Simulation summary

m-hafnium(IV) oxide, complex formed by a Mg-on-Hf substitution and a Ta-on-Hf substitution, charge 0, spin 1/2, about C1 symmetry, nucleus: Hf with 7 O at 2.04 to 2.23 Å, 2.23 Å from the atom with the most spin by hybrid DFT (HSE06) (remark: this charge is never the stable one; the isotropic part lacks core polarization) -> principal component of A(¹⁷⁷Hf) with the smallest absolute value -14.3 MHz, intermediate-magnitude principal value of the ¹⁷⁷Hf hyperfine tensor -15.0 MHz, ¹⁷⁷Hf principal hyperfine coupling constant (largest in magnitude) -16.8 MHz
a-Al₂SiO₅, reaction Si-O + H2 → Si-H + H-O of one molecule with one Si-O bond, at one 1.61 Å bond picked for a low product, with the attacked Si bonded to 4 O, and the leaving O to 1 Si and 1 Al at an angle of 113° to the bond, with the molecule beside it, before it reacts by r2SCAN+rVV10 (remark: a learned potential made the glass; other bonds change too) -> net atomic charge on the attacked Si (Bader) 3.22 e, Bader charge on the leaving O atom -1.62 e, QTAIM charge of the molecule's attacking H atom -0.05 e, transferred-H Bader charge 0.05 e